Computed values

NiBi2 [C2/m], pressurized to 0.5 GPa / SG4 / volume: 22.6 Å³/atom
Sn6STe5 [P-3m1], at 1 GPa / DFT (r2SCAN) / volume: 30.3 Å³/atom
K2YBiS4 [P2/m], +2.25% uniaxial strain along [100] / HISS+SOC / volume: 26.7 Å³/atom
L11 PtCu [R-3m], +1.5% biaxial strain in the (11-20) plane / DFT (r2SCAN) / volume: 13.9 Å³/atom